Calculated properties

At the MACE-MPA-0 (machine-learned potential) level, Li2CoNiO4 (lithium cobalt nickel oxide) (space group C2/m) shows an energy relative to the Imma phase (form 1) of -0.880 meV per atom.